* protolytic elimination of CH4 from Ga(CH3)2(NH2) + NH3 to form Ga(CH3)(NH2)2 in the gas phase: ωB97X-D3(BJ) R_Ga–C (reacting bond in reactant 1) 1.96 Å, Mayer bond order of the reacting Ga-C bond in the first reactant 1.05, q(Ga) (Hirshfeld, reactant 1) 0.51 e, H–N bond length (reacting bond, second reactant) 1.01 Å, H–N Mayer bond order in the second reactant (reacting bond) 1.00